Compound	Case	Functional	Remark	Lower limit of log10 of the uptake rate on Cu(111) over that on ZrO2 (250 °C)	Lower limit of log10 of the uptake rate on Cu(111) over that on ZrO2 (350 °C)	Upper limit of log10 of the uptake rate on Cu(111) over that on ZrO2 (250 °C)	Upper limit of log10 of the uptake rate on Cu(111) over that on ZrO2 (350 °C)
bare Cu(111) versus hydroxylated monoclinic ZrO₂(-111), with 4.5 bridging OH per nm²	initial uptake of tetrakis(tert-butoxo)hafnium with no inhibitor, partial pressure of the precursor: 10 Pa	transition-state theory on rev-vdW-DF2//r²SCAN+rVV10 (no better than guessing on published processes)	this method missed its lab check on sticking probabilities; first steps on ideal surfaces, not a film's selectivity; the limits are for a further step that takes 1 s or no time; this approach missed its lab check on selectivity	-7.8	-9.7	-4.9	-5.4